DFT (r2SCAN) run on Al3Pt2 in P-3m1, at 5 GPa finished: V/N = 15.5 Å³/atom
DFT (LDA) run on calcite-type BO3Sc, at 3 GPa finished: CBM effective mass = 1.36 mₑ
DFT (LDA) run on AlB2N2P in I-4m2 finished: V/N = 9.1 Å³/atom
DFT-PBEsol run on cubic perovskite KO3Ta (remark: doubtful) finished: harmonic average of the effective mass of holes over crystal directions = 1.450 mₑ